Computed values

SnGeS3 (space group #14), 2D sheet, 2 layers | MS-B86bl | valence band maximum below the vacuum level 5.5 eV
ScInAl2N4 (space group #12), (010) facet, 7.6 Å film | TM | valence band maximum below the vacuum level 4.2 eV
Fr2MoOCl5 (space group I4mm), (100) surface, 7.3 Å film | PBEsol | valence band maximum below the vacuum level 5.3 eV
potassium chromium disulfide (space group #164), (10-10) facet, 12.4 Å film | LDA | valence band maximum below the vacuum level 3.8 eV
Pb5Se2Te3 (space group R-3m), (11-20) surface, 6.7 Å film | HSE06 | valence band maximum below the vacuum level 4.7 eV
ZnAlPS, slab cut parallel to the (11-20) plane, about 13 Å thick (on the ordered crystal's own axes) | sX-LDA | valence band maximum below the vacuum level 6.3 eV
MgHg2ZnS4 (space group R3m), (11-20) surface, 10.1 Å film | PBEsol | valence band maximum below the vacuum level 5.8 eV
Tl2HSBr (space group #11), (100) facet, 6.0 Å film | HSE06 | valence band maximum below the vacuum level 5.4 eV